{"formula": "rutile SnO2", "sg": "P42/mnm", "case": "Sb on Sn's site next to a vacancy of Sn, charge -2, spin 1/2, about C1 symmetry, nucleus: Sn with 6 O at 2.04 to 2.09 Å, 3.98 Å from the atom with the most spin", "xc": "r²SCAN on HSE06 geometries", "remark": "not fully relaxed; the isotropic part lacks core polarization", "isotropic ¹¹⁹Sn hyperfine coupling constant A_iso [MHz]": 31.3, "axial component b of the tin-119 hyperfine tensor (A∥ = A_iso + 2b) [MHz]": -0.39}
{"formula": "HfSiO4", "sg": "I41/amd", "case": "Ti on Hf's site next to a vacancy of Si, charge -3, spin 1/2, about Cs symmetry, nucleus: Hf with 8 O at 1.97 to 2.40 Å, 2.12 Å from the atom with the most spin", "xc": "PBEsol on HSE06 geometries", "remark": "the isotropic part lacks core polarization", "A_iso(¹⁷⁷Hf) [MHz]": -1.37, "dipolar ¹⁷⁷Hf hyperfine coupling constant T (A∥ = a_iso + 2T) [MHz]": 1.54}